Computed values

Ca4GeTe5 [I4] | GGA-PBEsol | hole eff. mass (directional harmonic avg.) 0.722 m_0 | median optical excitation energy 3.659 eV
GeSb2SeTe3 [Pm] | r²SCAN+rVV10 | hole eff. mass (directional harmonic avg.) 0.140 m_0
Sr4PSbCl2 [P2/m] | GGA-PBEsol | hole eff. mass (directional harmonic avg.) 0.459 m_0 | modulus of rigidity (Hill average) 16.74 GPa | polycrystalline Young's modulus (Hill) 42.11 GPa | maximum zone-centre vibrational frequency of the computational cell 225.3 cm-1 | ν_VRH 0.258 | longitudinal sound speed in the polycrystalline material 3.672 km/s
MgCdZn2SeS3 [Cm] | GGA-PBEsol | hole eff. mass (directional harmonic avg.) 0.452 m_0 | excess enthalpy over a mechanical mixture of R3m MgCdZn2S4 and R3m MgCdZn2Se4 20.35 meV atom⁻¹